Task: estimate the DFT (PBEsol) result for Al₃Y₂ScN₆ in P3m1, trigonal.
Answer: density 4.012 g/cm3, mean nearest-neighbour distance 1.996 Å, length of lattice vector a 3.324 Å, cell parameter along the c axis 16.77 Å and mean bond length between the Y site and its 4 nearest neighbours 2.184 Å

Q: What does r2SCAN meta-GGA give for iron(III) tantalate in C2/m, monoclinic?
A: The density is 6.489 g/cm3, the mean nearest-neighbour distance is 1.908 Å, the length of lattice vector a is 12.58 Å, the b-axis lattice constant is 3.849 Å, the cell parameter along the c axis is 6.664 Å and the ∠(a, c) of the conventional cell is 107.4 °.

Q: What does DFT (PBEsol) give for MnCoLuSi₂ in I4̄m2, tetragonal?
A: The density is 8.054 g/cm3, the mean nearest-neighbour distance is 2.404 Å, the length of lattice vector a is 3.869 Å, the cell parameter along the c axis is 9.505 Å and the mean bond length between the Lu site and its 18 nearest neighbours is 3.085 Å.

Q: What does DFT (PBE) give for rock-salt hafnium carbide (under uniaxial strain of -1% in the [001] direction)?
A: The density is 12.69 g/cm3, the mean nearest-neighbour distance is 2.300 Å, the minimum first-shell coordination distance d_min of Hf is 2.300 Å, the longest Hf–X distance (X = first-shell neighbor) is 2.328 Å and the average lateral strain is 0.173 %.
Measurements on unstrained HfC (rock salt, Fm-3m) find a density of 12.67 g/cm³ (theoretical density).